Calculated properties

HCO adsorbed on Mo(110) precovered with 2.3 (Cp) per nm² (1.75 nm² cell) was studied in rev-vdW-DF2 (remark: this method missed its lab check on clean surfaces), where its formation energy (gas-phase references: CH4, H2O, H2) equals 0.29 eV.
CHC on O/Ru(0001) at an O precoverage of 3.9 atoms/nm² (1.02 nm² cell) was studied in optB88-vdW//rev-vdW-DF2 (remark: the same calculation in rev-vdW-DF2 missed its lab check on clean surfaces), where its formation energy w.r.t. CH4(g) + H2(g) equals 2.62 eV and its change in adsorption energy relative to the clean surface (positive = weaker binding) equals 0.66 eV.
Within DD-PBE0, chlorine substituting for oxygen in amorphous InGaZnO4 generated with a cooling rate of 3 K/ps (mean over sites, Fermi level at the conduction band minimum, against ½Cl2 and ½O2) (remark: a learned potential made the glass; not checked against measurements) is found to have an E^f (q = +1) of 2.23 eV.